Calculated properties

At the DFT (r2SCAN) level, hexagonal Zr4AuC2S in #187 shows a mean Bader atomic volume of zirconium of 13.1 Å³, a mean Bader atomic volume of gold of 27.1 Å³, a mean Bader atomic volume of carbon of 15.0 Å³ and a mean Bader atomic volume of sulfur of 21.0 Å³.
At the DFT (r2SCAN) level, orthorhombic Ni5Pt6Sb in #71 shows a calculated VBM–CBM gap of 0.0 eV.
At the r2SCAN+U+rVV10 level, monoclinic Tl2CoBr4 in #11 shows a B/G of 3.62, a longitudinal sound velocity vL of 2.01 km/s, a transverse sound velocity of 0.91 km/s, a mean sound velocity vm of 1.02 km/s, a ΘD of 96 K and a minimum lattice thermal conductivity of 0.21 W/mK.
At the DFT (r2SCAN) level, tetragonal Ca2FeAlPO3 in #129 shows an average Ca Bader charge of 1.55 e, an average Fe Bader charge of 0.45 e, an average Al Bader charge of 2.57 e, an average P Bader charge of -1.18 e and an average O Bader charge of -1.64 e.
At the DFT (r2SCAN) level, Y3CmV4O16 in C222 shows a width of the fully spin-polarized energy window below the VBM of 0.80 eV and a width of the fully spin-polarized energy window above the CBM of 0.05 eV.
At the DFT (r2SCAN) level, rhombohedral KTc(SO4)2 in #148 shows a dNN(S–O) of 1.45 Å, a dNN(Tc–O) of 2.07 Å and a dNN(K–O) of 2.88 Å.
According to DFT (r2SCAN), orthorhombic Ba2Au3Al5 in #72 has a mean Bader atomic volume of barium of 25.4 Å³, a mean Bader atomic volume of gold of 34.1 Å³ and a mean Bader atomic volume of aluminum of 15.1 Å³.
According to DFT (r2SCAN), CaLa9Y2 in P4/mmm has a dNN(La–Y) of 3.74 Å, a La–La nearest-neighbor distance of 3.75 Å and a dNN(Ca–La) of 3.77 Å.